Computed values

dissociation of adsorbed H2 into 2 H adatoms on Mo(110) with (CH3)3CN preadsorbed at 2.9 nm⁻², slab area 1.75 × 10⁻¹⁴ cm² per cell | RPBE//rev-vdW-DF2 | E_a of the reverse step, with the products adsorbed apart as the reference: 1.18 eV | apparent activation energy relative to the gas-phase reactant: -0.02 eV